compound; symmetry; theory; remark; computed absorption onset relative to the band gap [eV]; direct absorption onset at α = 10 μm⁻¹ [eV]; α at 589 nm (direct transitions only) [per μm]; ideal solar cell efficiency for a 0.5 μm thick absorber with direct absorption only [%]
La2O6SnYb; #148; r2SCAN shifted to the HSE06 gap; -; 0.06; 2.00; 33; 28.6
Ag2AlGeS4; #82; r2SCAN shifted to the HSE06 gap; -; 0.24; 0.85; 3.9; 6.9
SmBi2O4Cl; P4/mmm; r2SCAN shifted to the HSE06 gap; 4f levels left out; 0.59; 4.44; 0.00; 4.8
Br4Cs2CuI2; #139; r2SCAN+rVV10 shifted to the HSE06 gap; -; 0.61; 2.49; 2.9; 16.8
BiKP2S7; #14; r2SCAN shifted to the HSE06 gap with spin–orbit coupling; -; 0.08; 2.77; 0.00; 9.3
Ba6Cl2HN3; #164; r2SCAN+rVV10 shifted to the HSE06 gap; -; 0.36; 2.86; 0.21; 14.9
LaLiSe2; #166; r2SCAN+rVV10 shifted to the HSE06 gap; -; 0.82; 3.23; 0.00; 2.0
AsBa6NSb2; #14; r2SCAN+rVV10 shifted to the HSE06 gap; -; 0.35; 2.19; 8.2; 23.6
RbIrCl6; R-3m; r2SCAN+rVV10 shifted to the HSE06 gap; -; 0.10; 1.27; 40; 26.8
Hg2TcCl8; C2/m; r2SCAN+rVV10 shifted to the HSE06 gap; -; 0.03; 3.13; 0.00; 9.2
DyN4Tb2Y; #10; r2SCAN shifted to the HSE06 gap; 4f levels left out; 0.30; 1.32; 21; 22.7
Cu2HfS5Sr2; #12; r2SCAN shifted to the HSE06 gap; -; 0.28; 2.96; 3.6; 22.5
As2PSbSr6; #14; r2SCAN+rVV10 shifted to the HSE06 gap; -; 0.15; 2.13; 7.8; 27.4
C23H14O; #2; r2SCAN+rVV10 shifted to the HSE06 gap; -; 0.03; 2.52; 0.00; 12.0
As6BiK3Se12; #147; r2SCAN+rVV10 shifted to the HSE06 gap; -; 0.17; 2.74; 0.21; 17.4
BiNa2O6Pu; #146; r2SCAN shifted to the HSE06 gap; -; 0.05; 2.15; 7.3; 25.4